First-principles data

We ran r²SCAN on the (10-10) Rh<sub>2</sub>H<sub>3</sub> surface [R-3c] and found that its work function is 5.00 eV.

When Nb<sub>2</sub>V<sub>4</sub>O<sub>9</sub> [Pbcn] is calculated with r²SCAN+DMFT at 600 K with no U on the anions, paramagnetic, at long wavelengths, the long-wave refractive index by DMFT is 2.37.

We ran anisotropic Eliashberg theory in PBEsol on MoTc<sub>4</sub>Si<sub>3</sub> [I4/mcm] and found that its superconducting temperature by anisotropic Eliashberg theory is 13.1 K.

When the (01-11) Y<sub>3</sub>NiRh<sub>2</sub> surface [P-3m1] (no spin) is calculated with r²SCAN, the work function is 3.10 eV.

We ran r²SCAN on Y<sub>4</sub>RuS<sub>3</sub> [Pm-3m] and found that its net moment is 0.00 μB/atom.

We ran r²SCAN+rVV10 on Tl<sub>4</sub>Ge<sub>8</sub>S<sub>3</sub> [P-3m1] and found that its energy of formation is -0.06 eV/atom.

When ZnBe<sub>2</sub>Te<sub>3</sub> [Cc] is calculated with HSE, the computed least direct gap is 3.14 eV.

When ordered ZrSn<sub>0.5</sub>Ge<sub>0.5</sub>Te [P4/nmm] is calculated with r²SCAN, the net moment is 0.00 μB/atom.